Calculated properties

Si(100)-(2×1), with one OH and one H on each dimer, and every OH on the same side of the row, band of the Si-O stretch of OH bonded to Si (one mode per cell) at the reacting site before the step O-H* + SiMe3(NMe2) → O-SiMe3* + HNMe2, 1.2 nm² cell by r2SCAN+rVV10 => mean length of the stretching bonds 1.667 Å, Cartesian force constant between the bond's two atoms (along the bond) 23.4 eV/Å²
amorphous SiO2 with 4.1 OH/nm², band of the antisymmetric Hf-Cl stretch of Cl bonded to Hf (mixed with the torsion of OH bonded to Si; one mode per cell) at the reacting site after the step O-H* + HfCl4 → O-HfCl3* + HCl, slab model with a cell area of 1.5 nm² by DFT (PBEsol) (remark: one small patch, and a learned potential made the glass; the product may have lower forms) => mean length of the stretching bonds 2.385 Å
β-Si3N4(0001) with NH2 and NH coverages of 6.0 and 6.0 nm⁻², band of the N-H stretch of hydrogen-bonded NH2 bonded to Si (one mode per cell) at the reacting site after the step N-H* + Hf(NMe2)4 → N-Hf(NMe2)3* + HNMe2, slab model with a cell area of 1.5 nm² by rev-vdW-DF2 (remark: the product may have lower forms) => mean length of the stretching bonds 1.030 Å